Computed values

Formula; System; Theory; Remark; Result
C2H3O3⁻ binding to [In(H2O)6]³⁺ in water to give [In(C2H3O3)(H2O)4]²⁺ with release of 2 H2O; ligand, in any protonation state: glycolate; ωB97M-V/SMD//B3LYP-D4 with 12 explicit outer waters plus a DLPNO-CCSD(T) correction found without them; "the same calculation in ωB97M-V/SMD missed its lab check; the method's mean absolute error on like measurements is 2.3 log units"; log10 of the association constant at 25 °C 6.0
aqueous equilibrium [Fe(H2O)6]²⁺ + C2H4O7P2⁴⁻ ⇌ [Fe(C2H4O7P2)(H2O)4]²⁻ + 2 H2O; ligand, in any protonation state: 1-hydroxyethane-1,1-diphosphonate; ωB97M-V/SMD//B3LYP-D4 with no outer waters; "this method missed its lab check; the method's mean absolute error on like measurements is 8.1 log units"; "log10 of the association constant at 25 °C 28.1; standard free energy of reaction (ΔG°_r, 25 °C) -160.3 kJ/mol"